Computed values

pristine (100) face of TiC, ordered monolayer of the amine C8H19N (R-NH2 → RNH2*, R = octyl), surface density 4.29 molecules per nm², 2 in each cell | BEEF-vdW on rev-vdW-DF2 geometries (remark: this kind of calculation missed its lab check; such changes were mostly too negative) | change in work function on coating -2.12 eV
reaction 7 [Al(CH3)2Cl]2(g) + ZrI4(g) → ZrAl3(s) + 4 Al(CH3)2I(g) + 7 Al(CH3)Cl2(g) + 13 CH3(g) | r²SCAN+rVV10//rev-vdW-DF2 (remark: this method missed its lab check, putting depositions too far uphill) | electronic reaction energy 31.24 eV | reaction free energy with each gas at 1 bar (200 °C) 17.74 eV | reaction free energy with each gas at 1 bar (300 °C) 15.28 eV | reaction free energy with each gas at 1 bar (400 °C) 12.84 eV
the reaction Ru(hfac)2(CO)2* → Ru(CF3C(O)CC(CF3)O)(hfac)(CO)2* + H* on Ru(0001) precovered with 5.0 H per nm², 1.59 nm² cell, hfac: hexafluoroacetylacetonate | RPBE//rev-vdW-DF2 (remark: the search may have missed a lower arrangement of the layer; any barrier to entering the layer is left out) | energy of the transition state relative to the gas-phase reactant 2.48 eV
5-layer stack of H-MoTe2 in AbA BcB CaC BcB CaC stacking, site order: bottom to top, uppercase = anion | optB86b-vdW (remark: not checked against measurements) | valence band maximum relative to the vacuum above -4.989 eV | conduction band minimum relative to the vacuum above -4.154 eV
gaseous ZrCl(OMe), name: chloro(methoxo)zirconium | G0W0@ωB97X-D3(BJ)//ωB97X-D3(BJ) (remark: not checked against measurements; a ground state's spin is unsure) | binding energy of occupied level 1 (counted from the highest, with levels of like energy grouped) 6.9 eV | binding energy of occupied level 2 (counted from the highest, with levels of like energy grouped) 7.1 eV | binding energy of occupied level 3 (counted from the highest, with levels of like energy grouped) 11.2 eV | binding energy of occupied level 4 (counted from the highest, with levels of like energy grouped) 11.5 eV | binding energy of occupied level 5 (counted from the highest, with levels of like energy grouped) 11.5 eV | binding energy of occupied level 6 (counted from the highest, with levels of like energy grouped) 12.1 eV
an O vacancy with added 2 F near the interface of monoclinic HfO2(001) on amorphous SiO2, 0.8 Å into the monoclinic HfO2 from interface 2 | HSE06 hybrid DFT (remark: one site in one model; a lower state of another sort isn't counted; not checked against measurements) | passivation reaction energy (negative if exothermic) exchanging atoms with F2 molecules (Fermi level at mid-gap of monoclinic HfO2) -8.99 eV | passivation reaction energy (negative if exothermic) from 2 HF, releasing H2 (Fermi level at mid-gap of monoclinic HfO2) -3.18 eV
In-Zn-O in the amorphous phase (In:Zn at. ratio 1:3), H on metal at an O vacancy holding two H (charge 0) | LAK on r²SCAN geometries (remark: such values missed their lab check, which had only other elements; a learned potential made the glass; some sites include a lasting rearrangement of the glass) | size of the quadrupole coupling C_Q of ²H (mean over 14 sites) 0.062 MHz | size of the quadrupole coupling C_Q of ²H (lowest of 14 sites) 0.031 MHz | size of the quadrupole coupling C_Q of ²H (highest of 14 sites) 0.078 MHz | scatter (1σ) of the size of the quadrupole coupling C_Q of ²H (over 14 sites) 0.014 MHz | size of the quadrupole coupling C_Q of ²H (mean over the 4 sites where it's bonded to 1 In and 1 Zn) 0.068 MHz | size of the quadrupole coupling C_Q of ²H (mean over the 6 sites where it's bonded to 2 Zn) 0.059 MHz
polar o-ZrO2 with 6.25% of the cations replaced by Nd and 1.56% of the O sites left vacant as compensation, (001) film, -2% biaxial strain, one Zr30Nd2O63 SQS | r2SCAN meta-GGA (remark: not checked against measurements) | mean static permittivity (at fixed strain) 25.3 | static permittivity normal to the film (at fixed strain) 29.5 | mean optical permittivity 4.99 | static permittivity along the long axis a (at fixed strain) 21.0 | static permittivity along b (at fixed strain) 25.3 | static permittivity along the polar axis c (at fixed strain) 29.5